## acetic acid adsorbed on α-quartz SiO2(0001) with 9.7 geminal silanols per nm², coverage 0.70 per nm², intact
RPBE-D3//r2SCAN+rVV10 results
remark: the same calculation in r2SCAN+rVV10 missed its lab check
adsorption energy (negative if bound): -0.51 eV